First-principles data

layered hexagonal GaN doped with 50 cat% Gd, held flat (stress-free, one quasi-random Ga24Gd24N48 cell) was studied in DFT (LDA) (remark: not checked against measurements), where its lattice constant a equals 3.659 Å and its lattice constant c equals 4.846 Å.

wurtzite Zn<sub>0.67</sub>Mg<sub>0.33</sub>O doped with Zr (2.08% of cation sites), charge-compensated by cation vacancies (2.08% of cation sites) (stress-free, one quasi-random Zn30Mg16ZrO48 cell) was studied in DFT (LDA) (remark: not checked against measurements), where its lattice constant a equals 3.231 Å and its lattice constant c equals 5.045 Å.